Rb₂PdGeO₄ (110) [P4₂/m, tetragonal] | r²SCAN (remark: may be polar) | surface energy γ 0.81 J/m^2
Bi3ScO6 [R-3] | r²SCAN | incompressibility 74 GPa
μ-Ta₇Fe₆ (0001) | r²SCAN | CH₄ adsorption energy ΔE_ads in the molecular state from r2SCAN -0.17 eV
MnNi₈Zn₃N₃ [P4/mmm, tetragonal], compare: mixture | BEEF-vdW | E_f (BEEF-vdW) -0.112 eV atom⁻¹ | Bayesian error estimate for the energy of formation (BEEF-vdW) 0.085 eV atom⁻¹ | ensemble error estimate for the energy with respect to the mixture of competing phases 13 meV atom⁻¹ | ensemble probability of stability against decomposition into its competing phases 6 %